First-principles data

We ran r2SCAN+rVV10 on the point defect Bi_Mo (site 2 of 2) in Zn3Mo2O9 (zinc molybdenum oxide) (space group P21/m) (1 out of 4) (remark: doubtful: it includes the strain energy of another functional's geometry) and found that its substitutional energy is 7.73 eV.

When the point defect B_i⁰ in intermetallic YZr3Al8 (space group R3m) (36-atom host supercell, chemical potentials taken from the elemental phases) is calculated with DFT (PBEsol), the E_f is 1.93 eV.

We ran r2SCAN meta-GGA on the point defect v_W⁰ (site 4 of 4) in intermetallic V5W11 (space group P4/mmm) (V-rich limit, 32-atom supercell) and found that its E_f is 4.13 eV.

When Sc3Ni3LiZn2Al3 (space group Imm2) is calculated with PET-OMat-S (machine-learned potential), the transverse sound velocity vt of the polycrystalline aggregate is 3.053 km s⁻¹ and the θD from the mean sound velocity is 413.2 K.

When the point defect Mn_Au⁰ (site 3 of 4) in intermetallic MnAu9Ag2 (space group P4/mmm) (periodic cell with 24 atoms) is calculated with vdW-DF-C09 (remark: not the ground state), the average DOS within approximately ±0.4 eV of the Fermi level is 0.343 states/eV per atom, the spin polarization near EF is -18.48 %, the net spin magnetisation per cell is 12.84 μ_B and the maximum local spin moment is 4.163 μ_B.

We ran DFT-LDA on Ti substituting for Hf (10-fold site) in Hf3Te2 (space group I4/mmm) (6.67% Ti) and found that its average DOS within approximately ±0.4 eV of the Fermi level is 0.664 states/eV per atom.

We ran r2SCAN meta-GGA on CrV2MoN4 (chromium vanadium molybdenum nitride) (space group P3m1) and found that its enthalpy of formation is -0.87 eV/atom.

We ran r2SCAN meta-GGA on Si substituting for Ir in NbIr3 (space group Pm-3m) (1 in 24) and found that its average DOS within approximately ±0.4 eV of the Fermi level is 0.362 states/eV per atom.

When the LaRhPdSbAs (100) surface (space group P4/nmm) (slab thickness = 13.4 Å) is calculated with HSE06 hybrid DFT (remark: doubtful: it includes the strain energy of another functional's geometry), the surface formation energy is 1.12 J/m2.

We ran DFT (PBEsol) on the ζ-V4C3 (11-20) surface (slab thickness = 4.3 Å) and found that its surface formation energy is 3.56 J/m2.

When a neutral H vacancy (2-fold site) in Rb2CrH5 (space group P4/mmm) (32-atom cell, from the pure elements) is calculated with HSE06 hybrid DFT (remark: not the ground state; doubtful: it includes the strain energy of another functional's geometry), the E_f is 0.85 eV.

When LaCu2GaGe (lanthanum copper gallium germanide) (space group P4/nmm) is calculated with r2SCAN meta-GGA, the atomic volume is 18.1 Å³/atom.

We ran HSE06 hybrid DFT on the (10-11) surface of PtAg (space group R-3m) (7.2 Å film) and found that its workfunction is 4.85 eV.

We ran MACE-MPA-0 (machine-learned potential) on the point defect Ga_Hg in beta-mercury tetraborate (1 out of 4) and found that its substitutional energy is -1.90 eV.

We ran r2SCAN meta-GGA on the point defect Zn_Mg⁰ (site 3 of 3) in ordered Mg0.375Cd0.375Zn0.25O (space group Amm2) (32-atom host supercell, chemical potentials taken from the elemental phases) and found that its E_f is 2.77 eV.

When a film, in (110) orientation, of intermetallic CaLaPdAu (approximately 10 Å thick, with Cu on the outermost Au sites) is calculated with HSE06 hybrid DFT, the average DOS within approximately ±0.2 eV of the Fermi level is 0.631 states/eV per atom.

We ran r2SCAN+rVV10+SOC on Pb substituting for In (site 2 of 2) in La9In3N2 (space group P-3m1) (1 in 6) and found that its average DOS within approximately ±0.4 eV of the Fermi level is 0.834 states/eV per atom.

When a film, in (100) orientation, of BaInP (barium indium phosphide) (≈8-Å-thick layer, indices in the ordered crystal's lattice basis) is calculated with HSEsol (remark: doubtful), the average DOS within approximately ±0.2 eV of the Fermi level is 0.236 states/eV per atom.

When the point defect Pd_Sb in enargite-type Cu3SbS4 (1 out of 4) is calculated with r2SCAN meta-GGA, the substitutional energy is 0.48 eV.

When the point defect V_S⁰ (next to 4 Pb and 2 Sn) in PbCdSn2S4 (lead cadmium tin sulfide) (space group Pm) (32-atom host supercell, chemical potentials taken from the elemental phases) is calculated with rVV10, the E_f is 2.24 eV.

When the (11-20) surface of La2CuSi (lanthanum copper silicide) (space group R3m) (slab thickness = 8.4 Å) is calculated with DFT (PBEsol), the surface formation energy is 1.09 J/m2.

We ran r2SCAN+D3(BJ) on the point defect N_S in 2H-tin disulfide (1 out of 18) (remark: doubtful) and found that its maximum local spin moment is 0.602 μ_B.

When the (100) surface of Mg2Pd3As2 (magnesium palladium arsenide) (space group C2/m) (slab thickness = 9.5 Å) is calculated with mTASK (remark: doubtful), the average DOS within approximately ±0.2 eV of the Fermi level is 0.449 states/eV per atom.

We ran DFT-LDA on the point defect V_Ca⁰ (3-fold site) in intermetallic SrCa2Cu2 (space group Cc) (30-atom host supercell, chemical potentials taken from the elemental phases) (remark: doubtful: it includes the strain energy of another functional's geometry) and found that its E_f is 1.87 eV.